Simulation summary

Formula; Case; Theory; Remark; Result
an O vacancy with added H and F near the interface of amorphous SiO2 on amorphous InGaZnO4 (model 2); 0.5 Å into the amorphous InGaZnO4 from interface 1; HISS; "one site in one model; includes a wider rearrangement of the stack; a lower structure may be missing; not checked against measurements"; "passivation reaction energy (negative if exothermic) exchanging atoms with H2 molecules and F2 molecules, Fermi level at mid-gap of amorphous InGaZnO4 -5.46 eV; passivation reaction energy (negative if exothermic) from HF (Fermi level at mid-gap of amorphous InGaZnO4) -2.41 eV"
O vacancy with extra H and F, near the a-Al2O3/a-InGaZn4O7 interface; 0.2 Å into the amorphous Al2O3 from interface 1; HSE06; "one site in one model; a nearby site is lower; a lower state of another sort isn't counted; a lower structure may be missing; not checked against measurements"; "passivation reaction energy (negative if exothermic) exchanging atoms with H2 molecules and F2 molecules, Fermi level at mid-gap of amorphous InGaZn4O7 -4.66 eV; passivation reaction energy (negative if exothermic) from HF (Fermi level at mid-gap of amorphous InGaZn4O7) -1.76 eV"
O vacancy with extra H and F, near the a-Al2O3/a-In3GaZn2O8 interface; 0.4 Å into the amorphous Al2O3 from interface 1; r²SCAN; "one site in one model; a lower structure may be missing; not checked against measurements"; "passivation reaction energy (negative if exothermic) exchanging atoms with H2 molecules and F2 molecules, Fermi level at mid-gap of amorphous In3GaZn2O8 -4.62 eV; passivation reaction energy (negative if exothermic) from HF (Fermi level at mid-gap of amorphous In3GaZn2O8) -1.80 eV"
O vacancy with extra H and F, near the a-Al2O3/a-InGaZnO4 interface; 1.2 Å into the amorphous Al2O3 from interface 1; HSE06; "one site in one model; includes a wider rearrangement of the stack; a lower structure may be missing; not checked against measurements"; "passivation reaction energy (negative if exothermic) exchanging atoms with H2 molecules and F2 molecules, Fermi level at mid-gap of amorphous InGaZnO4 -3.99 eV; passivation reaction energy (negative if exothermic) from HF (Fermi level at mid-gap of amorphous InGaZnO4) -1.09 eV"
O vacancy with extra H and F, near the a-HfO2/a-InGaZn4O7 interface; 0.6 Å into the amorphous InGaZn4O7 from interface 1; HISS; "one site in one model; a nearby site is lower; a lower state of another sort isn't counted; includes a wider rearrangement of the stack; a lower structure may be missing; not checked against measurements"; "passivation reaction energy (negative if exothermic) exchanging atoms with H2 molecules and F2 molecules, Fermi level at mid-gap of amorphous InGaZn4O7 -5.13 eV; passivation reaction energy (negative if exothermic) from HF (Fermi level at mid-gap of amorphous InGaZn4O7) -2.09 eV"
O vacancy with extra H and F, near the a-HfO2/a-In3GaZn2O8 interface; 0.1 Å into the amorphous HfO2 from interface 1; HSE06; "one site in one model; a lower structure may be missing; not checked against measurements"; "passivation reaction energy (negative if exothermic) exchanging atoms with H2 molecules and F2 molecules, Fermi level at mid-gap of amorphous In3GaZn2O8 -4.17 eV; passivation reaction energy (negative if exothermic) from HF (Fermi level at mid-gap of amorphous In3GaZn2O8) -1.27 eV"
O vacancy with added H and F near the interface of amorphous Al2O3 on bixbyite In2O3(001); 0.0 Å into the bixbyite In2O3 from interface 1; r²SCAN; "one site in one model; not checked against measurements"; "passivation reaction energy (negative if exothermic) exchanging atoms with H2 molecules and F2 molecules (Fermi level at mid-gap of bixbyite In2O3) -6.29 eV; passivation reaction energy (negative if exothermic) from HF (Fermi level at mid-gap of bixbyite In2O3) -3.47 eV"